Computed values

Task: estimate the RPBE//rev-vdW-DF2 result for the reaction Ir(acac)(CO)2(g) → Ir(s) + CH3C(O)CHCCH2(g) + 1/2 CO2(g) + 3/2 CO(g) + 1/2 H2O(g) (acac: acetylacetonate) (remark: this method missed its lab check, putting depositions too far uphill).
Answer: reaction energy without zero-point or thermal corrections 2.47 eV, free energy change of the reaction at 200 °C, 1 bar of each gas 0.36 eV, free energy change of the reaction at 300 °C, 1 bar of each gas -0.03 eV and free energy change of the reaction at 400 °C, 1 bar of each gas -0.43 eV

Task: estimate the rev-vdW-DF2 result for the reaction Mo(N(CH3)2)4(g) + 3 Zn(C2H5)2(g) → Mo(s) + 3 Zn(g) + HN(CH3)2(g) + 15/2 C2H4(g) + 3 HCN(g) + 7 H2(g) (remark: this method missed its lab check, putting depositions too far uphill).
Answer: reaction energy without zero-point or thermal corrections 12.05 eV, free energy change of the reaction at 200 °C, 1 bar of each gas -1.07 eV, free energy change of the reaction at 300 °C, 1 bar of each gas -3.39 eV and free energy change of the reaction at 400 °C, 1 bar of each gas -5.70 eV

Q: What does r2SCAN+rVV10//rev-vdW-DF2 give for the reaction Ru(CH2CHCH2)2(cod)(g) + 39/2 O2(g) → Ru(s) + 14 CO2(g) + 11 H2O(g) (cod: 1,5-cyclooctadiene) (remark: this method missed its lab check, putting depositions too far uphill)?
A: The reaction energy without zero-point or thermal corrections is -80.57 eV, the free energy change of the reaction at 200 °C, 1 bar of each gas is -83.24 eV, the free energy change of the reaction at 300 °C, 1 bar of each gas is -83.88 eV and the free energy change of the reaction at 400 °C, 1 bar of each gas is -84.54 eV.

Q: What does optB88-vdW//rev-vdW-DF2 give for the reaction 1/2 [RhCl(CO)2]2(g) + 1/2 chd(g) → Rh(s) + 1/2 C6H6(g) + 2 CO(g) + HCl(g) (chd: 1,3-cyclohexadiene) (remark: this method missed its lab check, putting depositions too far uphill)?
A: The reaction energy without zero-point or thermal corrections is 1.51 eV, the free energy change of the reaction at 200 °C, 1 bar of each gas is -0.32 eV, the free energy change of the reaction at 300 °C, 1 bar of each gas is -0.66 eV and the free energy change of the reaction at 400 °C, 1 bar of each gas is -0.99 eV.